Calculated properties

| formula | symmetry | theory | strongest Raman line [cm-1] | strongest Raman line percent of area | strongest Raman line efficiency [×10⁻⁹ per cm per sr] | total Raman efficiency [×10⁻⁹ per cm per sr] | mean electronic permittivity |
|---|---|---|---|---|---|---|---|
| BaAg2SiSe2S2 | #5 | r²SCAN+rVV10 and r²SCAN | 304 | 37 | 1000 | 2800 | 6.18 |
| Bi6ZnO8(SO4)2 | #5 | DFT-r2SCAN | 976 | 10 | 120 | 1200 | 4.32 |
| Si3As4 | #215 | DFT-r2SCAN | 200 | 43 | 24000 | 56000 | 13.40 |
| La3CuSnSe7 | #173 | r²SCAN+rVV10 and r²SCAN | 199 | 43 | 4800 | 11000 | 8.10 |
| ZnAlON | #29 | DFT-r2SCAN | 907 | 27 | 150 | 570 | 4.23 |
| CsBe2(BO3)F2 | #155 | DFT-r2SCAN | 984 | 25 | 4.8 | 20 | 2.24 |
| BaAu2SiSe3S | #1 | r²SCAN+rVV10 and r²SCAN | 253 | 29 | 1700 | 6000 | 6.60 |
| Ca3Al3NbSi2O14 | #150 | DFT-r2SCAN | 818 | 18 | 33 | 180 | 3.16 |
| Na3MoO3N | #31 | DFT-r2SCAN | 978 | 45 | 100 | 230 | 2.73 |
| Rb2SnO2 | P212121 | DFT-r2SCAN | 566 | 24 | 72 | 300 | 3.54 |
| ordered MgSe0.75S0.25 | #31 | r²SCAN+rVV10 and r²SCAN | 312 | 22 | 15 | 70 | 4.13 |
| BaAg2GeSeS3 | #1 | r²SCAN+rVV10 and r²SCAN | 364 | 26 | 1500 | 5700 | 6.29 |
| ZnSc2O4 spinel | - | DFT-r2SCAN | 387 | 75 | 140 | 190 | 4.15 |
| Ag2TeSeS2 | Cc | r²SCAN+rVV10 and r²SCAN | 334 | 26 | 26000 | 100000 | 9.76 |
| ordered Ga0.5Al1.5O3 | #148 | DFT-r2SCAN | 743 | 21 | 6.5 | 30 | 3.28 |
| LaLuO3 | #62 | DFT-r2SCAN | 370 | 15 | 69 | 460 | 4.36 |
| Mg2ZnN2 | C2/m | DFT-r2SCAN | 269 | 40 | 650 | 1600 | 5.31 |